Computed values

We ran AM05 on Zn<sub>3</sub>Pb<sub>3</sub>Se<sub>4</sub>Te<sub>2</sub> (P3m1, no. 156) and found that its m<sub>e</sub>* is 0.65 m₀. When PbZnS2 (P4/mmm) is calculated with r2SCAN, the ρ is 6.405 g/cm3, the ⟨d<sub>NN</sub>⟩ is 2.781 angstrom, the length of lattice vector a is 3.962 angstrom, the cell parameter along the c axis is 5.562 angstrom and the average distance from the S site to its 6 nearest neighbors is 2.794 angstrom. When trinickel silicide (Fm-3m, no. 225) is calculated with r2SCAN, the electronic density of states near the Fermi level (within about 0.2 eV) is 0.643 states/eV per atom and the mean carrier speed at the Fermi energy is 4.689 10⁵ m/s. When TiIr (P4/mmm) (-0.8% uniaxial strain along [001]) is calculated with HSE06 (remark: doubtful), the elastic strain energy is 0.737 meV atom⁻¹. We ran r2SCAN on Rh<sub>3</sub>IrTa<sub>12</sub> (Fm-3, no. 202) and found that its length of lattice vector a is 10.29 angstrom, its ρ is 16.30 g/cm3 and its ⟨d<sub>NN</sub>⟩ is 2.647 angstrom. When PbCu<sub>4</sub>SiS<sub>4</sub>Se<sub>2</sub> (Cm, no. 8) (biaxially strained by -3.6% in the (001) plane, cell otherwise fixed) is calculated with PBEsol, the electronic density of states near the Fermi level (within about 0.4 eV) is 0.280 states/eV per atom, the elastic strain energy is 28.19 meV atom⁻¹ and the avg. in-plane stress (+ = tension) is -6.904 GPa. When wurtzite cadmium telluride (P6<sub>3</sub>mc, no. 186) (sheared by +2.4% between the [11-20] and [1-100] axes) is calculated with LDA, the directional harmonic mean hole mass ⟨1/m<sub>h</sub>*⟩⁻¹ is 0.162 m₀, the elastic strain energy is 0.786 meV atom⁻¹ and the shear stress component is 0.312 GPa. When unstrained CdTe (F-43m) is measured, the hole mass is 0.63 m_e. When In3Ga2Sb2As3 (Cm) is calculated with MACE-MPA-0 (machine-learned potential), the formation energy from the elements is -0.2 eV per atom.